Computed values

F₂Ra₂Te (space group I4/mmm), As dopant on a Te site (AsTe), site fraction 1/5 | BEEF-vdW (remark: doubtful: the cell's symmetry or starting geometry may have kept it from a lower structure) | calculated energy gap between occupied and unoccupied states: 0.000 eV
BrF₄Li (space group I4̄), neutral native Br interstitial (Brᵢ), periodic cell with 48 atoms | HSE06 | calculated energy gap between occupied and unoccupied states: 0.000 eV
Hg4Zn2Se3Te3 (space group Pm), Cd substituting for Hg (site 4 of 4), 1 in 8 | PBEsol | calculated energy gap between occupied and unoccupied states: 0.000 eV
Si3CGe2 (space group C2221), Sn substituting for C, 1 in 4 | r2SCAN | calculated energy gap between occupied and unoccupied states: 0.000 eV
S₇SeZn₈ (space group P4̄m2), In dopant on a Zn site (InZn) (site 3 of 4), 6.25% In substitution | HSE06 | calculated energy gap between occupied and unoccupied states: 0.000 eV
Hf₄S₂Se₅Te (space group Pm), Bi dopant on a Se site (BiSe) (site 4 of 5), site fraction 1/20 | r2SCAN | calculated energy gap between occupied and unoccupied states: 0.000 eV
BaCa₃Pd (space group I4mm), neutral Pd vacancy (VPd), periodic cell with 25 atoms | optB86b-vdW | calculated energy gap between occupied and unoccupied states: 0.000 eV
H8CdCuO4Cl4 (space group P-1), N substituting for O (2-fold site), 1 in 8 | HSE06 | calculated energy gap between occupied and unoccupied states: 2.234 eV | total magnetization of the cell: 1 μB | highest spin magnetic moment among all atomic sites: 0.733 μB
Cd₂MgTe₆Zn₃ (space group Pmm2), neutral Zn vacancy (VZn) (site 3 of 3), periodic cell with 24 atoms | PBEsol | calculated energy gap between occupied and unoccupied states: 0.000 eV
half-Heusler AsCdNa | TM | calculated energy gap between occupied and unoccupied states: 0.000 eV
GeSi₁₁Sn₂ (space group Cm), Pb dopant on a Sn site (PbSn) (site 1 of 2), site fraction 1/6 | r2SCAN | calculated energy gap between occupied and unoccupied states: 0.102 eV
cubic dimagnesium silicide, Re dopant on a Mg site (ReMg), site fraction 1/32 | HSE06 | calculated energy gap between occupied and unoccupied states: 0.000 eV